Calculated properties

RhZnLa2Se6 (P2_1/c) by r2SCAN+rVV10 → formation energy -1.44 eV per atom